Calculated properties

According to HSEsol, a neutral vacancy on the Pt sublattice (VPt) (next to 6 Cu and 6 Pt) in Cu<sub>2</sub>Pt<sub>3</sub> (space group P4/m) (30-site supercell) has a D(E) averaged from about 0.4 eV below to about 0.4 eV above E<sub>F</sub> of 0.543 states/eV per atom.
At the r2SCAN level, the V<sub>3</sub>Ti(100) surface (space group P4/nmm) (d<sub>slab</sub> = 7.5 Å) shows a calculated bandgap energy of 0.00 eV.
According to r2SCAN, a neutral Nb vacancy (site 1 of 2) in Nb3CN2 (space group Immm) (30-atom cell) has a mean outward relaxation of the nearest neighbours around the defect of 0.049 Å and a maximum displacement of a host atom from its unrelaxed position of 0.194 Å.
According to TM, a sheet of HfSn3S4Se4 (space group Cm) (2 layers) has an ionization potential of 6.27 eV.